DFT results

* CaSc5Au6 [Immm, orthorhombic]: r²SCAN per-atom electron population of the occupied Sc(3d) states 1.9, mean energy of the filled scandium 3d states measured from the Fermi level -2.39 eV, per-atom electron population of the occupied Au(5d) states 9.6, mean energy of the filled gold 5d states measured from the Fermi level -5.14 eV